Simulation summary

According to PBEsol, Al₂Fe₃ (Fdd2, no. 43) (-1.6% equibiaxial strain in (010)) has a first-shell Al bond distance (max.) of 2.992 Å and a lattice strain perpendicular to the (010) planes of 1.135 %.

According to PBEsol, Cr₇Si (I4/mmm, no. 139) has a density of states N(E) averaged over approximately E_F ± 0.2 eV of 0.657 states/eV per atom.

At the PBEsol+DMFT level, Ni3Co4Pt3 (P3m1) shows a largest lasting magnetic moment of any d shell in the paramagnetic regime of 1.353 μB, a maximum short-time (τ = 0) d-shell moment of 1.816 μB and a mass enhancement factor of 2.713.

According to SevenNet-0 (machine-learned potential), Cr₄TaTi (F4̄3m, no. 216) has a formation enthalpy of -0.2 eV per atom.

According to PBEsol, AgAu₄La (F4̄3m, no. 216) (remark: without LO-TO splitting) has a top zone-centre optical mode of 215 1/cm.

According to PBEsol, Sn₂Cr (P6₂22, no. 180) (-0.75% equibiaxial strain in (0001)) has a lattice parameter along the a axis of 5.196 Å, a c lattice constant of 7.448 Å, a theoretical density of 8.278 g/cm^3, a mean distance to the closest neighbouring atom of 2.891 Å, a minimum first-shell distance around Sn of 2.891 Å and a first-shell Sn bond distance (max.) of 3.078 Å.

At the PET-OMat-S (machine-learned potential) level, ZnMn₄Hf (F4̄3m, no. 216) shows a formation enthalpy of -0.1 eV per atom.

According to DD-RSH-CAM, SnAg₂CaTe₄ (I4̄2m, no. 121) has a calculated band gap of 1.5 eV.

At the HSE06 level, anti-K2NiF4-type Bi₂Ca₄O shows an atomic volume of 27 Å³ per atom.

At the r²SCAN level, Ag2Al (Cmmm) (-0.5% uniaxial strain along [010]) shows a density of states N(E) averaged over approximately E_F ± 0.2 eV of 0.245 states/eV per atom, a strain energy of 0.120 meV/atom and a uniaxial normal stress (compression negative) of -0.494 GPa.

According to PBEsol, tetragonal InTe (I4/mcm) (-1.6% biaxial strain in the (100) plane) has a strain energy of 3.065 meV/atom and a half-trace of the in-plane stress tensor (compression negative) of -1.025 GPa.

According to r²SCAN, SnIrCoMg (F4̄3m, no. 216) has a calculated band gap of 0.0 eV.

At the HSE12s level, SnTaVS6 (P312) shows a calculated band gap of 0.0 eV.

According to vdW-DF-C09, BaAgPO4 (P-42c) has a conduction-band effective mass of 0.48 m_e.

At the r²SCAN level, ZrRu3N4 (Cmmm) (at 12 GPa) shows a first-shell Ru bond distance (max.) of 2.163 Å and a ΔV/V_0 of -3.541 %.

According to rev-vdW-DF2, V₂ZrHfSe₈ (P2/m, no. 10) (under 1 GPa) has a density of states N(E) averaged over approximately E_F ± 0.4 eV of 0.514 states/eV per atom, a spin polarisation in the vicinity of the Fermi level of 55.78 % and a largest atomic spin magnetic moment of 1.208 μB.

At the r²SCAN level, GaPdRhMn (F4̄3m, no. 216) shows an atomic volume of 14 Å³ per atom.

According to rev-vdW-DF2+SOC, InPt₂U₂ (P4/mbm, no. 127) (remark: not the ground state) has a magnetization M of 0.5 μ_B/atom.

At the r²SCAN level, BiLiSi₂O₆ (R3, no. 146) shows an atomic volume of 9 Å³ per atom.

According to CAM-B3LYP, TlLiKP (R3m, no. 160) has a calculated lowest direct band-gap energy E_dir of 3.650 eV.

According to LDA, CdSn3O4 (I4mm) has a calculated band gap of 0.4 eV.

According to MACE-MPA-0 (machine-learned potential), Fe₄C₃O (R3̄m, no. 166) has a stiffness matrix element C11 of 229.3 GPa, a stiffness matrix element C12 of 163.2 GPa, a stiffness matrix element C13 of 119.3 GPa, a stiffness matrix element C33 of 300.3 GPa and a stiffness matrix element C44 of -28.91 GPa.

At the HSE06+D3(BJ) level, P₄S₉ (P2₁/c, no. 14) shows a calculated lowest direct band-gap energy E_dir of 3.506 eV.

At the r²SCAN level, inverse perovskite SnCa₃O (+1.5% equibiaxial strain in (110)) shows a strain energy of 4.164 meV/atom and a half-trace of the in-plane stress tensor (compression negative) of 2.083 GPa.